DFT results

1. theta-CuAl2 (I4/mcm), substitutional Ni impurity at the Al site, 3.12% Ni doping: hybrid DFT (HSE06) density of electronic states g(E) within roughly 0.4 eV on either side of the Fermi level 0.290 states/eV per atom
2. CoRh, (110) slab, around 9 Å thick, {100} surface in the parent cubic setting: DFT (r2SCAN) net spin moment 1.55 μ_B/atom
3. Li3NbO4 (I-43m), Hf substituting for Nb, 1 in 4: DFT (r2SCAN) total magnetic moment per cell 1 μ_B, maximum local spin moment 0.184 μ_B
4. cubic ReNaF6(001) surface (Fm-3m), 4.2 Å thick: DFT (PBEsol) net spin moment 0.25 μ_B/atom
5. Ta3Nb2VC6 (C2/m), neutral C vacancy (site 2 of 2), 36-atom cell: DFT (r2SCAN) density of electronic states g(E) within roughly 0.4 eV on either side of the Fermi level 0.383 states/eV per atom
6. orthorhombic CuSiO3 (copper(II) metasilicate) (Pmma), substitutional Nb impurity at the Si site, 1-in-8 replacement: LC-ωPBE (remark: not the ground state) total magnetic moment per cell 7 μ_B, maximum local spin moment 0.736 μ_B
7. monoclinic InSc2Cu3O6 (C2/m): DFT (PBEsol) (remark: doubtful) mh* (harmonic average over directions) 2.574 mₑ
8. tetragonal AlAu2Pd2 (I4/mmm): DFT (PBEsol) lowest optical-branch frequency at the BZ center (negative for an imaginary mode) 70.83 cm-1
9. trigonal Ag7Pd2 (P-31m): PET-OMat-S (machine-learned potential) bulk elastic modulus 101 GPa
10. monoclinic Cu9Ag(100) surface (C2/m), 4.0 Å thick: DFT (PBEsol) workfunction 4.39 eV
11. pyrite-type rhodium(IV) oxide(111) surface, 8.3 Å thick: DFT (r2SCAN) density of electronic states g(E) within roughly 0.2 eV on either side of the Fermi level 0.766 states/eV per atom
12. tetragonal La2Mg(110) surface (P4/mmm), 5.3 Å thick: HSEsol density of electronic states g(E) within roughly 0.2 eV on either side of the Fermi level 1.301 states/eV per atom